DFT results

formula  space group  functional  remark  magnetic moment [μ_B/atom]
Sr$_7$Cu$_{16}$NbO$_{24}$  P1, triclinic  r2SCAN+U  the magnetic order is undecided  0.06
CdZn7In8Al8O32  Fmm2  r2SCANh  -  0.00
K$_2$AgBiCl$_6$  Fm$\bar{3}$m, cubic  r2SCAN+rVV10  -  0.00
BaLaCuS$_3$  Cmcm, orthorhombic  r2SCAN meta-GGA  -  0.00
Pd$_2$Sb$_3$Te  P$\bar{3}$m1, trigonal  r2SCAN+rVV10  -  0.00
GdCoSi  P4/nmm, tetragonal  r2SCAN meta-GGA  -  0.00
ScAsS  P4/nmm, tetragonal  r2SCAN+rVV10  -  0.00
double perovskite LiLa$_2$SbO$_6$  -  r2SCAN meta-GGA  -  0.00
Hg$_8$Cd$_7$PdO$_{16}$  C2/m, monoclinic  HSE06 hybrid DFT  -  0.06
TlGe$_3$SbTe$_5$  Cm, monoclinic  r2SCAN+rVV10  -  0.00
Lu$_2$Hf$_2$O$_7$ pyrochlore  -  r2SCAN meta-GGA  -  0.00
BaRuGa3  Cmcm  r2SCAN meta-GGA  -  0.00